Computed values

Task: estimate the r2SCAN result for P replacing Si (PSi) (site 1 of 7) in SnSi7 (#156) (1-in-28 replacement).
Answer: electronic density of states near the Fermi level (within about 0.4 eV) 0.137 states/eV per atom